[r2SCAN] Ag₅Cu₃ (P2/m): density of states within about 0.2 eV of the Fermi energy = 0.298 states/eV per atom, G_Hill = 31.40 GPa, VRH-averaged elastic modulus E = 86.49 GPa, VRH Poisson's ratio = 0.377, v_L (polycrystal) = 3.989 km s⁻¹, aggregate shear-wave velocity V_S = 1.771 km s⁻¹
[r2SCAN] TiCo (Pm3̄m): density of states within about 0.2 eV of the Fermi energy = 0.581 states/eV per atom, mean carrier speed at the Fermi energy = 4.304 10⁵ m/s, spin polarization near the Fermi level = 68.05 %, largest atomic spin magnetic moment = 1.411 Bohr magnetons
[PBEsol] Co₃Ag₂Cu₂ (Cm), at 15 GPa: density of states within about 0.2 eV of the Fermi energy = 0.857 states/eV per atom, spin polarization near the Fermi level = -63.13 %, largest atomic spin magnetic moment = 1.534 Bohr magnetons
[BEEF-vdW] LuPt₂Ni (P4/mmm): density of states within about 0.2 eV of the Fermi energy = 0.759 states/eV per atom, mean carrier speed at the Fermi energy = 3.101 10⁵ m/s, spin polarization near the Fermi level = -49.77 %, G_Hill = 71.53 GPa, VRH-averaged elastic modulus E = 185.5 GPa, elastic stiffness constant C11 = 215.8 GPa